Simulation summary

Crystal, Case, Method, Remark, Result
monoclinic P21/c HfO2 with 12.5% of the cation sites substituted by Mo and 6.25% left vacant for charge compensation, "stress-free, one quasi-random Hf26Mo4O64 cell", r²SCAN, -, "direction-averaged clamped-strain static permittivity 19.6; smallest principal static relative permittivity, strain-clamped 16.0; intermediate principal clamped static permittivity ε^S 21.1; maximum principal value of the clamped static dielectric tensor (constant strain) 21.8"
Si-alloyed CaTiO3 perovskite with 1 Si on the Ti sublattice per 8 formula units, "stress-free, space group P-1, pseudocubic axes a ≤ b ≤ c, single domain at 0 K and fixed strain", DFT-LDA, the same calculation in r2SCAN+rVV10 missed its lab check; functionals disagree over twofold along one direction; r2SCAN+rVV10 overestimates undoped CaTiO3's permittivity, orientationally averaged static dielectric constant 109; static dielectric constant along a 102; total (electronic + ionic) dielectric constant along b 110; total (ionic + electronic) dielectric constant in the c direction 117
monoclinic (P21/c) HfO2 with La on 12.5% of the cation sites and Nb on 12.5% of the cation sites, "stress-free, one quasi-random Hf24La4Nb4O64 cell", HSE, -, "direction-averaged clamped-strain static permittivity 21.6; smallest principal static relative permittivity, strain-clamped 17.0; intermediate principal clamped static permittivity ε^S 21.7; maximum principal value of the clamped static dielectric tensor (constant strain) 26.2"
rutile TiO2, "(110) film clamped to the lattice of RuO2, space group Cmm2, the ideal rutile cell's axes a ≤ b, single domain at 0 K and fixed strain", DFT-LDA, "the same calculation in r2SCAN+rVV10 missed its lab check; the cell is polar, so this may be a frozen ferroelectric's response; undoped rutile TiO2 comes out much too soft", orientationally averaged static dielectric constant 119; out-of-plane static dielectric constant 159; static dielectric constant along a 126; total (electronic + ionic) dielectric constant along b 126; total (ionic + electronic) dielectric constant in the c direction 104
"Si:ZrO2 (monoclinic P21/c, 12.5% cation substitution, dopants clustered on adjacent sites)", "stress-free, Zr28Si4O64 cell", HSE, -, "direction-averaged clamped-strain static permittivity 19.0; smallest principal static relative permittivity, strain-clamped 16.5; intermediate principal clamped static permittivity ε^S 18.3; maximum principal value of the clamped static dielectric tensor (constant strain) 22.3"
"vacancy-compensated Lu-doped Pca2₁ Hf0.5Zr0.5O2, Lu on 6.25% of cation sites and vacancies on 1.56% of O sites", "(111) film at -2% biaxial strain, one quasi-random Hf15Zr15Lu2O63 cell", DFT-LDA, not checked against measurements, "direction-averaged clamped-strain static permittivity 21.9; out-of-plane static dielectric constant at fixed strain 22.3; ε∞ (mean) 5.27; κ along the long axis a (static, fixed strain) 18.9; static dielectric constant along b at fixed strain 23.0; ε33^S (static, polar axis c) 23.7"
"vacancy-compensated Eu-doped Hf0.5Zr0.5O2 (monoclinic, P21/c) with 6.25% Eu on cation sites and 1.56% vacancies on O sites", "stress-free, one quasi-random Hf15Zr15Eu2O63 cell", r2SCAN+rVV10, -, "direction-averaged clamped-strain static permittivity 18.4; smallest principal static relative permittivity, strain-clamped 15.3; intermediate principal clamped static permittivity ε^S 19.2; maximum principal value of the clamped static dielectric tensor (constant strain) 20.6"
"vacancy-compensated Ba-doped Pca2₁ Hf0.5Zr0.5O2, Ba on 3.12% of cation sites and vacancies on 1.56% of O sites", "(001) film at +2% biaxial strain, one quasi-random Zr16Hf15BaO63 cell", r²SCAN, not checked against measurements, "direction-averaged clamped-strain static permittivity 27.4; out-of-plane static dielectric constant at fixed strain 28.9; ε∞ (mean) 4.82; κ along the long axis a (static, fixed strain) 22.3; static dielectric constant along b at fixed strain 31.0; ε33^S (static, polar axis c) 28.9"